Calculated properties

Formula	Case	Theory	Work function Φ [eV]
TiAl2	(010)-cut slab, ~12 Å thick, outermost Al replaced by Ir	r²SCAN+rVV10	4.26